Relaxed structures from a DFT study of Mg on Si's site next to P on Si's site in SiO2 (P3221)

They can include metastable forms and reference structures, such as a clean host or a free molecule. Learned potentials proposed many of the starting structures, and made any amorphous part.

A periodic cell (MgO96PSi46, charge -3), relaxed in HSE06:
144
Lattice="-12.2981 4.2602 0 -2.4596 -12.7805 0 7.3788 4.2602 10.8321" pbc="T T T"
Si -3.685 -6.151 0.015
Si -1.177 -2.012 0.027
O -10.533 -6.401 0.066
Si -8.731 -6.305 0.114
P -13.289 -6.325 0.385
O -7.064 -6.079 0.484
O -2.188 -5.908 0.644
O -7.081 2.424 0.65
O -4.636 -10.333 0.665
O -9.575 -1.675 0.689
O -4.653 -1.731 0.658
O -12.016 2.479 0.668
O -12.038 -2.452 1.126
O -7.111 -2.467 1.115
O -9.544 1.693 1.122
O -4.617 1.677 1.098
O -2.227 -11.314 1.197
O -2.192 -2.45 1.204
O -4.6 -6.513 1.314
O -9.036 -6.719 1.747
Si -10.695 -6.604 1.659
Si -6.153 -6.424 1.738
Si -3.63 -10.849 1.805
Si -1.2 -6.458 1.767
Si -3.667 -2.257 1.82
Si -8.549 -2.229 1.801
Si -10.969 2.009 1.796
Si -6.034 1.974 1.793
O -11.351 -7.933 2.363
O -9.076 -3.601 2.434
O -4.202 -3.632 2.443
O -6.521 -7.832 2.451
O -1.726 -7.795 2.486
O -6.552 0.626 2.508
O -1.778 0.616 2.514
O -11.484 0.652 2.478
O -11.036 -5.356 2.689
O -3.484 -9.69 2.923
O -1.075 -5.35 2.945
O -6.204 -5.29 2.923
O 1.476 -1.106 2.914
O -5.912 3.126 2.906
O -3.61 -1.17 3.01
O -8.431 -1.125 2.967
Si -10.073 -4.333 3.473
Si -9.844 4.284 3.527
Si -7.446 -8.506 3.564
Si -2.609 -8.527 3.601
Si -5.164 -4.264 3.58
Si -0.109 -4.269 3.618
Si -7.507 0 3.651
Si -2.673 -0.041 3.668
O -11.015 -3.222 4.178
O 1.517 1.161 4.184
O -6.007 -3.102 4.297
O -1.019 -3.145 4.316
O -8.459 1.134 4.274
O -8.38 -7.504 4.399
O -3.584 -7.489 4.357
O -3.611 1.059 4.358
O -9.181 -5.027 4.628
O -3.976 3.617 4.639
O -1.625 -9.154 4.72
O -4.2 -4.962 4.676
O 0.849 -4.947 4.716
O -8.965 3.644 4.719
O -1.702 -0.675 4.788
O -6.605 -0.64 4.813
Si 1.311 -6.362 5.341
Si -8.555 -6.28 5.413
Si -3.677 -6.284 5.42
Si -8.499 2.269 5.432
Si -3.572 2.281 5.418
Si 1.372 2.254 5.357
Si -6.105 -2.014 5.491
Si -1.158 -2.028 5.469
O -9.521 -1.964 5.945
O -2.072 2.474 5.986
O -2.223 -6.004 6.062
O -7.137 -5.89 6.088
O -4.636 -1.777 6.103
O 0.267 -1.726 6.137
O -7.048 2.486 6.061
O 2.795 2.52 6.057
O 0.257 -6.773 6.493
O 2.723 -2.441 6.544
O 0.356 1.733 6.497
O -4.694 -6.674 6.609
O -7.106 -2.568 6.609
O -2.195 -2.565 6.574
O -4.546 1.968 6.629
O -7.078 6.026 6.604
Si -1.162 -6.483 7.185
Si -8.602 -2.38 7.241
Si -1.089 1.988 7.166
Si 3.76 1.975 7.234
Si -6.143 -6.386 7.265
Si -3.616 -2.224 7.269
Si 1.311 -2.223 7.279
Si -6.055 1.938 7.253
O -9.117 -3.873 7.707
O -1.653 -7.869 7.843
O -6.426 0.54 7.799
O 3.226 0.587 7.831
O 0.753 -3.583 7.916
O -1.604 0.648 7.854
O -4.213 5.014 7.896
O -4.156 -3.565 7.967
O -1.057 -5.378 8.338
O -3.441 -1.054 8.332
O -1.017 3.133 8.305
O 3.582 -5.678 8.446
O -6.038 -5.272 8.425
O 1.383 -1.095 8.416
O -6.04 3.15 8.361
O 3.786 3.029 8.453
Si 2.318 -8.588 8.983
Si -5.11 4.262 9.013
Si -0.126 4.277 8.988
Si -5.075 -4.172 9.142
Si -0.162 -4.239 9.077
Si -2.475 -0.002 9.068
Si 2.31 0.044 9.055
Mg -7.562 -0.115 9.177
O 1.396 -7.442 9.633
O 1.366 1.246 9.591
O -1.091 5.391 9.627
O 3.631 -2.939 9.711
O -3.427 1.133 9.713
O -6.045 5.354 9.746
O -1.147 -3.225 9.793
O -5.963 -3.074 9.893
O -1.435 -0.573 10.137
O -4.11 3.634 10.118
O -4.133 -4.931 10.204
O 0.782 -4.948 10.172
O 5.716 3.611 10.165
O 0.781 3.692 10.185
O 3.21 -0.416 10.297
O -6.496 -0.776 10.676
Si 1.328 -6.315 10.784
Si -3.616 2.272 10.82
Si 1.288 2.293 10.805
Si -1.15 6.478 10.818

A periodic cell (MgO96PSi46, charge -2, net moment 1 μB), relaxed in HSE06:
144
Lattice="-12.2981 4.2602 0 -2.4596 -12.7805 0 7.3788 4.2602 10.8321" pbc="T T T"
Si -3.635 -6.167 0.024
Si -11.001 -1.984 0.004
Si -1.192 -2.019 0.022
P -13.348 -6.374 0.275
O -11.609 -6.172 0.299
O -6.944 -5.997 0.54
O -2.14 -5.922 0.641
O -4.74 -10.239 0.698
O -9.551 -1.714 0.659
O -4.65 -1.747 0.667
O -12.029 2.469 0.657
O -7.102 2.454 0.658
O -2.405 -11.378 0.943
O -7.102 -2.49 1.137
O -9.56 1.713 1.108
O -4.666 1.656 1.064
O -9.306 -6.758 1.236
O -11.999 -2.458 1.173
O -2.194 -2.463 1.21
O -4.521 -6.561 1.351
Si -3.681 -10.852 1.741
Si -10.856 -6.556 1.671
Si -1.171 -6.46 1.792
Si -6.043 -6.443 1.806
Si -3.663 -2.263 1.834
Si -8.545 -2.235 1.804
Si -10.986 2.005 1.789
Si -6.06 1.964 1.789
O -11.39 -7.912 2.379
O -6.589 -7.835 2.401
O -9.057 -3.615 2.445
O -1.684 -7.807 2.497
O -4.194 -3.64 2.466
O -11.478 0.644 2.48
O -6.58 0.617 2.497
O -1.823 0.623 2.474
O -10.934 -5.401 2.809
O -3.412 -9.732 2.875
O 1.452 -1.108 2.91
O -5.92 3.114 2.909
O -6.149 -5.33 2.978
O -1.075 -5.345 2.964
O -3.615 -1.178 3.027
O -8.462 -1.121 2.962
Si -10.023 -4.298 3.543
Si -9.882 4.279 3.54
Si -2.594 -8.55 3.583
Si -7.465 -8.516 3.566
Si -5.131 -4.262 3.623
Si -0.107 -4.257 3.629
Si -7.527 -0.004 3.649
Si -2.684 -0.026 3.656
O -10.992 -3.195 4.204
O 1.473 1.154 4.187
O -3.609 -7.512 4.295
O -8.415 -7.443 4.295
O -6.012 -3.122 4.32
O -1.008 -3.117 4.315
O -8.461 1.143 4.276
O -3.618 1.085 4.341
O -1.647 -9.161 4.746
O -9.115 -4.967 4.694
O -4.176 -4.971 4.714
O 0.842 -4.928 4.741
O -3.997 3.647 4.658
O -8.969 3.657 4.71
O -6.622 -0.653 4.801
O -1.692 -0.639 4.775
Si -8.55 -6.288 5.413
Si -3.672 -6.335 5.396
Si 1.324 -6.333 5.37
Si 1.347 2.239 5.37
Si -8.481 2.289 5.422
Si -3.58 2.29 5.417
Si -6.117 -2.012 5.496
Si -1.145 -1.991 5.457
O -2.205 -6.086 6.014
O -9.506 -1.931 5.967
O -7.026 2.524 6.038
O -2.081 2.473 5.99
O -7.116 -5.975 6.079
O -4.638 -1.765 6.086
O 0.278 -1.695 6.14
O 2.78 2.484 6.057
O 0.282 -6.768 6.524
O 0.339 1.71 6.516
O -4.673 -6.748 6.592
O -7.099 -2.565 6.63
O -2.182 -2.521 6.57
O 2.755 -2.404 6.551
O -4.544 1.966 6.631
O -7.089 5.99 6.576
Si -1.163 -6.509 7.168
Si -3.622 -2.233 7.24
Si -6.061 1.942 7.239
Si -1.105 1.985 7.175
Si 3.755 1.952 7.23
Si -6.119 -6.46 7.254
Si -8.598 -2.383 7.26
Si 1.333 -2.217 7.26
O -9.12 -3.881 7.7
O -6.455 0.536 7.746
O 0.808 -3.624 7.838
O 3.225 0.566 7.848
O -1.633 -7.876 7.874
O -4.141 -3.591 7.923
O -1.631 0.642 7.878
O -4.197 4.958 7.908
O -1.113 -5.338 8.272
O -1.024 3.129 8.311
O -6.009 -5.327 8.397
O -3.487 -1.095 8.356
O 3.783 3.02 8.435
O -6.044 3.124 8.379
O 3.585 -5.703 8.482
O 1.382 -1.136 8.453
Si 2.308 -8.593 8.974
Si -0.144 -4.253 8.971
Si -2.565 0.014 9.042
Si -5.121 4.244 9.029
Si -0.126 4.267 9.001
Si -5.063 -4.212 9.088
Mg -7.559 -0.112 9.15
Si 2.32 0.017 9.075
O 1.391 -7.436 9.619
O -1.055 -3.103 9.638
O 1.359 1.204 9.62
O -1.086 5.391 9.631
O 3.639 -2.954 9.725
O -3.486 1.148 9.701
O -6.059 5.352 9.731
O -5.961 -3.109 9.826
O 0.7 -4.952 10.139
O -4.105 -4.907 10.181
O -1.61 -0.615 10.183
O -4.132 3.64 10.159
O 5.691 3.599 10.162
O 0.771 3.665 10.196
O 3.215 -0.443 10.324
O -6.45 -0.779 10.617
Si 1.278 -6.311 10.765
Si -1.051 -1.99 10.808
Si 1.291 2.274 10.82
Si -1.158 6.487 10.812

A periodic cell (MgO96PSi46, charge -1), relaxed in HSE06:
144
Lattice="-12.2981 4.2602 0 -2.4596 -12.7805 0 7.3788 4.2602 10.8321" pbc="T T T"
P -13.471 -6.301 0.045
Si -3.684 -6.127 0.017
Si -11.012 -1.978 0.008
Si -8.538 2.247 0.015
O -4.584 -10.403 0.637
O -12.044 -6.2 0.627
O -2.185 -5.927 0.64
O -12.026 2.456 0.645
O -7.079 -5.952 0.667
O -9.567 -1.725 0.672
O -4.665 -1.735 0.669
O -7.082 2.468 0.656
O -9.544 -6.778 1.092
O -7.115 -2.508 1.134
O -2.202 -2.502 1.148
O -4.604 1.71 1.108
O -2.081 -11.142 1.168
O -12.033 -2.455 1.157
O -9.554 1.746 1.159
O -4.586 -6.548 1.319
Si -3.578 -10.831 1.801
Si -10.965 -6.597 1.795
Si -1.201 -6.456 1.782
Si -6.081 -6.42 1.848
Si -8.55 -2.239 1.811
Si -3.647 -2.246 1.809
Si -11.009 1.986 1.804
Si -6.036 1.979 1.792
O -6.6 -7.831 2.42
O -11.46 -7.959 2.467
O -1.692 -7.838 2.454
O -9.081 -3.617 2.455
O -4.188 -3.593 2.496
O 0.787 -3.641 2.473
O -6.565 0.63 2.489
O -1.565 0.575 2.491
O -3.471 -9.672 2.905
O -10.942 -5.415 2.873
O 1.37 -1.134 2.944
O -5.933 3.127 2.919
O -1.109 -5.364 2.974
O -6.116 -5.327 3.037
O -8.449 -1.116 2.958
O -3.513 -1.114 2.955
Si -7.486 -8.502 3.582
Si -2.592 -8.51 3.6
Si -10.028 -4.281 3.576
Si -0.139 -4.271 3.635
Si -7.518 0.009 3.64
Si -2.56 -0.011 3.627
Si -9.977 4.233 3.619
Si -5.114 -4.227 3.655
O -11.026 -3.194 4.207
O 1.396 1.143 4.224
O -3.463 1.174 4.223
O -8.449 -7.411 4.268
O -3.559 -7.43 4.3
O -6.023 -3.104 4.339
O -1.036 -3.127 4.324
O -8.459 1.149 4.276
O -1.647 -9.152 4.741
O -9.117 -4.94 4.725
O -4.027 3.681 4.69
O -4.141 -4.902 4.755
O 0.808 -4.933 4.753
O -6.61 -0.631 4.796
O -1.666 -0.643 4.809
O -9.063 3.631 4.783
Si -8.561 -6.281 5.417
Si -3.635 -6.272 5.422
Si 1.299 -6.335 5.378
Si -8.486 2.272 5.444
Si -3.548 2.307 5.376
Si 1.323 2.252 5.399
Si -6.124 -1.988 5.507
Si -1.132 -2.008 5.479
O -9.515 -1.942 5.941
O -2.082 2.541 6.011
O -7.017 2.568 6.002
O -7.117 -5.992 6.073
O -2.184 -6.026 6.076
O -4.639 -1.76 6.099
O 0.307 -1.743 6.143
O 2.774 2.476 6.05
O 0.284 -6.784 6.55
O -4.54 1.865 6.532
O -4.652 -6.721 6.591
O -7.106 -2.534 6.649
O -2.175 -2.503 6.608
O 2.793 -2.448 6.604
O 0.324 1.758 6.563
O -7.095 5.981 6.574
Si -6.11 -6.486 7.231
Si -1.149 -6.51 7.217
Si -8.625 -2.393 7.242
Si -3.627 -2.228 7.248
Si -6.043 1.932 7.166
Si 3.748 1.939 7.226
Si -1.13 2.025 7.202
Si 1.355 -2.237 7.285
O -6.508 0.535 7.646
O -9.126 -3.894 7.689
O 3.21 0.557 7.841
O -1.666 -7.88 7.886
O -4.153 -3.588 7.943
O 0.838 -3.644 7.866
O -1.682 0.66 7.851
O -4.157 4.92 7.877
O -5.975 3.077 8.339
O -6.023 -5.36 8.397
O -1.05 -5.38 8.361
O -3.529 -1.114 8.401
O 3.785 3 8.439
O -1.064 3.139 8.367
O 3.518 -5.719 8.47
O 1.366 -1.132 8.462
Si 2.309 -8.612 8.967
Si -0.074 -4.278 9.023
Mg 4.583 -4.267 8.977
Si -2.592 0.03 9.023
Si -5.093 4.224 8.999
Si -0.153 4.284 9.032
Si -5.072 -4.26 9.066
Si 2.294 0.039 9.073
O 1.384 -7.47 9.633
O 1.336 1.237 9.601
O -0.999 -3.132 9.681
O 3.566 -2.881 9.689
O -3.518 1.143 9.708
O -6.037 5.344 9.675
O -1.104 5.43 9.651
O -6.035 -3.134 9.778
O 5.726 3.598 10.144
O -4.151 -4.877 10.23
O 0.823 -4.948 10.176
O -1.645 -0.621 10.156
O -4.123 3.651 10.16
O 0.743 3.688 10.23
O 3.18 -0.393 10.342
O -6.551 -0.738 10.396
Si 1.348 -6.34 10.778
Si -1.114 -1.991 10.806
Si 6.197 2.215 10.816
Si 1.274 2.285 10.824

A periodic cell (MgO96PSi46, charge +1), relaxed in HSE06:
144
Lattice="-12.2981 4.2602 0 -2.4596 -12.7805 0 7.3788 4.2602 10.8321" pbc="T T T"
Si -6.012 -10.483 0.073
Si -1.214 -1.975 0.058
Si -8.453 2.174 0.076
O -11.912 -6.385 0.185
O -2.242 -6.045 0.55
O -4.645 -1.806 0.641
O -12.022 2.492 0.627
O -4.534 -10.275 0.66
O -7.119 -6.001 0.694
O -7.013 2.358 0.744
Mg -13.491 -5.217 0.785
O -9.69 -1.698 0.759
O -12.152 -2.676 1.003
O -9.489 -7.011 1.066
O -4.676 -6.782 1.062
O -7.169 -2.464 1.084
O -2.178 -2.475 1.247
O -9.556 1.796 1.183
O -4.521 1.8 1.262
O -2.114 -10.825 1.637
Si -10.974 -6.769 1.588
Si -1.255 -6.543 1.719
Si -6.093 -6.549 1.811
Si -3.663 -2.273 1.829
Si -8.585 -2.244 1.803
Si -11.032 1.989 1.793
Si -5.984 1.942 1.903
Si -3.641 -10.738 1.954
O -11.595 -8.01 2.341
O -1.828 -7.972 2.306
O -6.585 -7.939 2.444
O -9.082 -3.664 2.379
O -4.196 -3.667 2.429
O -11.548 0.582 2.391
O -11.016 -5.423 2.518
O -6.469 0.539 2.527
O -1.813 0.657 2.494
O -1.095 -5.472 2.887
O -5.97 -5.47 3.002
O -8.432 -1.168 2.992
O -3.626 -1.183 3.011
O 1.288 -1.186 2.988
O -3.834 -9.558 3.097
O -5.959 3.077 3.054
Si -10.073 -4.39 3.414
Si -2.737 -8.516 3.622
Si -5.093 -4.269 3.62
Si -0.141 -4.341 3.556
Si -2.653 -0.066 3.645
Si -7.482 -0.039 3.637
Si -10.057 4.229 3.566
Si -7.426 -8.587 3.661
O -11 -3.296 4.156
O -8.412 1.135 4.227
O -3.501 -7.289 4.326
O -1.077 -3.255 4.271
O -6.074 -3.159 4.263
O 1.401 1.135 4.261
O -8.278 -7.458 4.411
O -3.594 0.986 4.411
O -9.18 -5.086 4.555
O 0.83 -5.029 4.639
O -1.684 -9.144 4.666
O -1.628 -0.722 4.705
O -9.051 3.641 4.675
O -4.119 -4.802 4.785
O -6.607 -0.651 4.842
O -3.982 3.558 4.761
Si 1.288 -6.415 5.312
Si -8.495 2.296 5.338
Si -8.515 -6.257 5.443
Si -1.111 -2.082 5.379
Si -6.07 -2.043 5.431
Si 1.333 2.296 5.37
Si -3.626 -6.162 5.484
Si -3.57 2.183 5.473
O -7.035 2.623 5.944
O -9.552 -1.925 5.985
O -4.592 -1.859 6.024
O 0.36 -1.861 5.991
O 2.794 2.592 5.985
O -2.176 -5.925 6.134
O -2.121 2.379 6.128
O -7.164 -5.779 6.212
O 0.265 -6.841 6.477
O 2.847 -2.45 6.543
O -4.685 -6.546 6.647
O -7.053 -2.47 6.646
O -2.105 -2.505 6.575
O -4.626 1.806 6.642
O 0.382 1.82 6.579
O -7.084 6.057 6.588
Si -1.129 -6.507 7.212
Si 1.374 -2.268 7.172
Si -8.535 -2.212 7.196
Si -3.548 -2.194 7.2
Si 3.755 2.1 7.188
Si -6.092 2.17 7.153
Si -1.06 1.976 7.265
Si -6.104 -6.235 7.363
O 3.196 0.739 7.838
O -6.779 0.813 7.775
O -1.706 -7.862 7.852
O 0.95 -3.662 7.861
O 3.306 -7.742 8.042
O -4.003 -3.485 8.034
O -1.455 0.589 7.975
O -4.145 5.168 8.042
O 3.804 -5.153 8.211
O -3.517 -0.963 8.228
O 1.381 -1.106 8.292
O 3.85 3.247 8.317
O -6.019 3.283 8.298
O -0.923 -5.421 8.378
O -1.05 3.118 8.398
O -5.94 -5.089 8.536
P -7.611 0.169 8.897
Si -0.01 -4.264 9.011
Si -2.539 0.026 9.02
Si 2.265 0.059 8.956
Si -0.121 4.262 9.031
Si 2.294 -8.448 9.087
Si -5.114 4.38 9.061
Si -4.814 -4.148 9.233
O 3.714 -3.038 9.485
O -0.955 -3.084 9.568
O 1.31 1.147 9.646
O -3.454 1.202 9.627
O 1.34 -7.332 9.729
O -1.087 5.325 9.746
O -6.129 5.414 9.744
O -6.719 -0.352 9.948
O 3.197 -0.579 10.118
O -3.832 -4.939 10.2
O 0.857 -4.836 10.244
O -1.793 -0.708 10.248
O -4.244 3.637 10.203
O 0.862 3.667 10.157
O 5.638 3.656 10.246
O -5.465 -3.005 10.319
Si 3.672 -1.96 10.75
Si -1.13 -2.066 10.794
Si -3.678 2.263 10.809
Si 1.283 2.264 10.81

A periodic cell (MgO96PSi46, charge +2, net moment 1 μB), relaxed in HSE06:
144
Lattice="-12.2981 4.2602 0 -2.4596 -12.7805 0 7.3788 4.2602 10.8321" pbc="T T T"
Si -6.075 -10.513 0.048
Si -1.226 -1.992 0.06
Si -8.444 2.186 0.069
O -11.941 -6.409 0.235
O -4.566 -10.297 0.629
O -2.266 -6.013 0.573
O -4.672 -1.83 0.64
O -12.038 2.49 0.641
O -7.109 -6.008 0.675
O -7.002 2.361 0.74
Mg -13.2 -4.901 0.807
O -9.773 -1.747 0.825
O -12.233 -2.804 0.933
O -9.477 -6.985 1.093
O -4.675 -6.804 1.076
O -7.215 -2.456 1.069
O -2.194 -2.509 1.237
O -9.552 1.833 1.18
O -4.522 1.775 1.281
O -2.1 -10.675 1.559
Si -10.958 -6.771 1.618
Si -1.267 -6.505 1.719
Si -6.099 -6.552 1.809
Si -8.611 -2.261 1.828
Si -3.677 -2.286 1.818
Si -11.023 2.015 1.799
Si -3.735 -10.735 1.918
Si -5.997 1.931 1.915
O -1.81 -7.935 2.347
O -11.552 -8.011 2.391
O -6.583 -7.949 2.437
O -9.067 -3.691 2.417
O -11.505 0.616 2.431
O -11.058 -5.391 2.505
O -4.205 -3.663 2.455
O -6.496 0.534 2.535
O -1.72 0.631 2.488
O -1.021 -5.452 2.867
O -5.987 -5.47 2.997
O -8.46 -1.172 3.002
O -3.61 -1.158 2.965
O 1.28 -1.133 2.973
O -3.671 -9.605 3.072
O -5.956 3.066 3.063
Si -10.082 -4.393 3.442
Si -5.12 -4.269 3.629
Si -0.102 -4.317 3.581
Si -2.631 -0.081 3.635
Si -7.515 -0.037 3.645
Si -10.046 4.238 3.598
Si -7.424 -8.591 3.66
Si -2.686 -8.469 3.673
O -11.005 -3.285 4.167
O -8.445 1.147 4.221
O 1.403 1.199 4.206
O -3.551 -7.312 4.348
O -1.084 -3.266 4.284
O -6.101 -3.158 4.269
O -3.545 1.022 4.35
O -8.272 -7.466 4.413
O -9.226 -5.123 4.586
O -1.644 -9.103 4.707
O 0.847 -5.016 4.67
O -1.635 -0.74 4.71
O -9.098 3.64 4.744
O -3.956 3.562 4.745
O -4.15 -4.814 4.794
O -6.646 -0.648 4.856
Si 1.291 -6.412 5.336
Si -1.135 -2.102 5.4
Si -6.094 -2.04 5.436
Si -8.527 2.274 5.367
Si 1.352 2.305 5.383
Si -8.525 -6.285 5.465
Si -3.656 -6.162 5.506
Si -3.564 2.182 5.46
O -9.552 -1.936 6.012
O 0.332 -1.872 6.015
O -4.607 -1.843 6.008
O -7.064 2.575 5.975
O 2.814 2.565 5.992
O -2.187 -5.945 6.112
O -2.119 2.373 6.124
O -7.182 -5.801 6.247
O 0.256 -6.839 6.49
O -2.146 -2.53 6.581
O 2.818 -2.491 6.564
O -4.636 1.776 6.601
O 0.382 1.817 6.565
O -7.083 5.994 6.605
O -4.696 -6.537 6.684
O -7.053 -2.476 6.667
Si -1.148 -6.517 7.208
Si 1.348 -2.291 7.191
Si -8.533 -2.221 7.221
Si -3.587 -2.185 7.201
Si -6.089 2.133 7.161
Si 3.761 2.057 7.204
Si -1.057 1.973 7.263
Si -6.12 -6.248 7.399
O -1.723 -7.875 7.839
O 3.172 0.708 7.847
O -6.725 0.772 7.837
O 0.917 -3.686 7.873
O -1.44 0.579 7.964
O 3.308 -7.751 8.069
O -4.098 -3.433 8.069
O -4.126 5.14 8.077
O 3.811 -5.164 8.241
O -3.526 -0.945 8.217
O 1.356 -1.132 8.314
O 3.864 3.209 8.326
O -6.002 3.256 8.295
O -0.972 -5.431 8.38
O -1.057 3.108 8.402
O -5.972 -5.107 8.583
P -7.6 0.147 8.937
Si -0.058 -4.277 9.012
Si -2.528 0.023 9.004
Si 2.232 0.044 8.967
Si -0.13 4.26 9.031
Si 2.29 -8.474 9.091
Si -5.123 4.36 9.073
Si -4.855 -4.147 9.269
O 3.734 -3.037 9.499
O -0.991 -3.093 9.577
O 1.275 1.139 9.642
O -3.451 1.201 9.605
O 1.311 -7.365 9.721
O -1.091 5.328 9.749
O -6.136 5.412 9.732
O -6.76 -0.402 10.023
O 3.162 -0.582 10.138
O -3.819 -4.924 10.192
O 0.811 -4.861 10.246
O -1.805 -0.708 10.248
O 0.857 3.668 10.154
O -4.306 3.605 10.255
O 5.626 3.655 10.275
O -5.516 -3.05 10.434
Si -1.131 -2.061 10.794
Si 3.653 -1.959 10.758
Si -3.71 2.224 10.804
Si 1.255 2.257 10.806

A periodic cell (MgO96PSi46, charge +1), relaxed in HSE06:
144
Lattice="-12.2981 4.2602 0 -2.4596 -12.7805 0 7.3788 4.2602 10.8321" pbc="T T T"
Si -6.016 -10.487 0.083
Si -1.219 -1.979 0.068
Si -8.458 2.17 0.086
O -11.917 -6.388 0.195
O -2.247 -6.049 0.56
O -12.026 2.488 0.637
O -4.539 -10.279 0.67
O -7.124 -6.006 0.704
O -4.65 -1.809 0.651
Mg -13.495 -5.22 0.795
O -9.695 -1.703 0.77
O -7.018 2.355 0.754
O -12.157 -2.68 1.013
O -9.493 -7.015 1.077
O -4.681 -6.786 1.072
O -7.173 -2.468 1.094
O -9.561 1.792 1.193
O -2.182 -2.479 1.257
O -4.526 1.796 1.272
O -2.118 -10.828 1.647
Si -10.979 -6.773 1.598
Si -1.26 -6.547 1.729
Si -6.097 -6.553 1.821
Si -3.668 -2.276 1.839
Si -8.59 -2.249 1.814
Si -11.037 1.984 1.803
Si -5.989 1.938 1.913
Si -3.645 -10.742 1.963
O -1.833 -7.976 2.316
O -11.599 -8.014 2.352
O -9.087 -3.668 2.39
O -4.2 -3.671 2.439
O 0.745 -3.682 2.401
O -6.589 -7.943 2.454
O -11.021 -5.427 2.528
O -6.474 0.536 2.537
O -1.816 0.652 2.504
O -1.1 -5.475 2.897
O -5.974 -5.474 3.012
O -8.437 -1.172 3.002
O -3.63 -1.187 3.021
O 1.283 -1.19 2.997
O -3.839 -9.562 3.107
O -5.964 3.073 3.064
Si -10.078 -4.394 3.425
Si -2.742 -8.52 3.632
Si -5.098 -4.273 3.63
Si -0.146 -4.344 3.566
Si -7.487 -0.043 3.647
Si -10.062 4.225 3.576
Si -7.431 -8.591 3.671
Si -2.657 -0.069 3.655
O -11.005 -3.299 4.166
O -8.417 1.131 4.237
O -3.506 -7.293 4.336
O -1.082 -3.258 4.28
O -6.079 -3.163 4.273
O 1.396 1.131 4.272
O -8.283 -7.461 4.42
O -3.598 0.983 4.42
O -9.186 -5.089 4.567
O 0.825 -5.032 4.649
O -1.688 -9.148 4.675
O -1.633 -0.726 4.716
O -9.056 3.637 4.685
O -4.124 -4.806 4.795
O -3.988 3.555 4.772
O -6.612 -0.655 4.852
Si 1.283 -6.419 5.322
Si -8.5 2.292 5.348
Si -1.116 -2.085 5.389
Si -6.075 -2.047 5.441
Si 1.328 2.291 5.38
Si -8.52 -6.261 5.453
Si -3.631 -6.166 5.494
Si -3.575 2.179 5.483
O -9.557 -1.929 5.995
O -4.596 -1.863 6.034
O 0.355 -1.865 6.001
O -7.039 2.619 5.954
O 2.789 2.588 5.995
O -2.181 -5.929 6.144
O -2.126 2.375 6.138
O -7.169 -5.784 6.223
O 0.26 -6.845 6.487
O -2.109 -2.51 6.585
O 2.842 -2.454 6.554
O 0.377 1.816 6.588
O -7.089 6.052 6.598
O -4.69 -6.55 6.658
O -7.058 -2.473 6.657
O -4.631 1.8 6.651
Si -1.134 -6.512 7.222
Si 1.369 -2.272 7.182
Si -8.54 -2.216 7.206
Si -3.553 -2.198 7.21
Si 3.75 2.096 7.198
Si -6.097 2.165 7.163
Si -1.065 1.972 7.275
Si -6.109 -6.239 7.373
O 3.191 0.734 7.848
O -6.784 0.809 7.785
O -1.711 -7.866 7.862
O 0.945 -3.666 7.871
O -4.007 -3.49 8.044
O -1.46 0.585 7.985
O 3.301 -7.746 8.051
O -4.149 5.164 8.052
O 3.798 -5.157 8.221
O -3.522 -0.967 8.239
O 1.375 -1.11 8.302
O 3.845 3.243 8.327
O -6.023 3.278 8.308
O -0.928 -5.425 8.388
O -1.055 3.113 8.408
O -5.945 -5.093 8.546
P -7.616 0.165 8.907
Si -0.015 -4.268 9.021
Si -2.544 0.022 9.03
Si 2.259 0.055 8.966
Si -0.126 4.258 9.041
Si 2.29 -8.453 9.096
Si -5.118 4.376 9.071
Si -4.819 -4.151 9.243
O 3.709 -3.042 9.495
O -0.96 -3.088 9.579
O -3.459 1.198 9.638
O 1.335 -7.336 9.739
O 1.305 1.143 9.656
O -1.092 5.322 9.756
O -6.134 5.409 9.754
O -6.725 -0.356 9.959
O 3.192 -0.583 10.128
O -3.838 -4.943 10.211
O -4.249 3.633 10.213
O 0.857 3.663 10.168
O 0.853 -4.841 10.254
O -5.47 -3.008 10.329
O -1.797 -0.712 10.259
O 5.633 3.651 10.256
Si -1.134 -2.07 10.805
Si 3.667 -1.964 10.76
Si -3.683 2.259 10.82
Si 1.278 2.26 10.82
